PBEsol gives Rb2Li2ZrTe4 (space group C222) a hole mass (harmonic mean over directions) of 0.619 m_e, a shear modulus (Hill average) of 8.12 GPa, a Young's modulus (Hill average) of 20.50 GPa, a Poisson's ratio (Hill average) of 0.262 and a longitudinal speed of sound in a polycrystal of 2.450 km/s.

HSE06 predicts that Hf3Zr3GeSi2 (space group P-62m) (+0.5% isotropic strain within the (11-20) plane) has an energy relative to the unstrained cell of 0.834 meV/atom and a mean in-plane stress, positive in tension of 1.276 GPa.

PBEsol predicts that Ga8Pb (space group I4/mmm) has a calculated band gap of 0.0 eV.

PBEsol predicts that PtCo3 (space group Imm2) has a formation energy of 0.0 eV/atom.

r2SCAN predicts that Ca3Ga2O6 (space group I4/mmm) (uniaxial [100] strain of -2%) has a median energy of the optical transitions of 9.116 eV, an energy relative to the unstrained cell of 0.621 meV/atom and a uniaxial stress, positive in tension of -0.760 GPa.

PBEsol predicts that FeMnPtAu5 (space group Pmm2) has a density of states within about 0.2 eV of the Fermi level of 0.661 states/eV per atom, a spin polarisation near the Fermi level of -54.07 %, a shear modulus (Hill average) of 37.22 GPa, a Young's modulus (Hill average) of 104.1 GPa, a largest spin moment on one atom of 3.841 μB and a Poisson's ratio (Hill average) of 0.399.

PBEsol predicts that NaKIn2O2 (space group Cm) has a volume of 20 Å³/atom.

optB88-vdW gives Hf2Zr2C3O (space group R-3m) a density of states within about 0.2 eV of the Fermi level of 0.312 states/eV per atom.

SCAN0 predicts that Cd3Zn3S2Se4 (space group P3m1) has a calculated smallest direct gap of 2.839 eV.

r2SCAN+rVV10 predicts that MnCoSe2 (space group P-4m2) (remark: doubtful: it relaxed to a cell whose proportions differ from the given one's by over 8%) has a volume of 22 Å³/atom.

PET-OMat-S (machine-learned potential) predicts that L10 FeNi (space group P4/mmm) (-1.2% uniaxial strain along [001]) has an energy relative to the unstrained cell of 0.800 meV/atom and a uniaxial stress, positive in tension of -1.904 GPa.

r2SCAN predicts that TiZrCoSi2 (space group C2/m) has a volume of 15 Å³/atom.

MACE-MPA-0 (machine-learned potential) gives InAl5As3Bi3 (space group P3m1) a lowest optical phonon at the zone centre (negative if imaginary) of 24.59 cm⁻¹.

mTASK predicts that HfVSnS6 (space group P3m1) (spins alternating (10-10) planes) has a magnetic moment of 0.0 μB/atom.

PBEsol predicts that Mn2FeRh2CoAl2 (space group P-4m2) has an elastic constant C13 of 168.1 GPa, an elastic constant C33 of 282.3 GPa, an elastic constant C44 of 142.6 GPa, a largest spin moment on one atom of 2.938 μB, a Poisson's ratio (Hill average) of 0.296 and a longitudinal speed of sound in a polycrystal of 6.393 km/s.

PBEsol predicts that ZnGa2GeN4 (space group I-42m) has a shear modulus (Hill average) of 102.8 GPa, a Young's modulus (Hill average) of 260.4 GPa, an elastic constant C11 of 266.4 GPa, an elastic constant C12 of 142.8 GPa and an elastic constant C13 of 147.6 GPa.